First-principles data

With B3LYP-D4/C-PCM with no outer waters, we obtain for aqueous [In(NCS)(H2O)5]²⁺ (octahedral, singlet, ligand bound by 1 N; ligand, in any protonation state: thiocyanate) a bond length from In to the ligand's N of 2.094 Å, a shortest bond length from In to water of 2.218 Å and a longest bond length from In to water of 2.225 Å.